Computed values

- Na2AuCoO4 in No. 38: HISS (remark: not the ground state) computed band gap 3.8 eV